First-principles data

With SevenNet-l3i5 (machine-learned potential), we obtain for SnZnO2 (P3m1) a formation energy per atom of -1.16 eV per atom.
Calculations on Cd5HgTe6 (C2/m) with PW91 (remark: doubtful: it includes the strain energy of another functional's geometry) yield a formation energy per atom of -0.25 eV per atom.
Calculations on Na2CaZrO4 (P-1) with MACE-MPA-0+D3(BJ) (machine-learned potential) yield a formation energy per atom of -2.86 eV per atom.
Calculations on EuSiCO (P3m1) with SevenNet-l3i5 (machine-learned potential) yield a formation energy per atom of -0.28 eV per atom.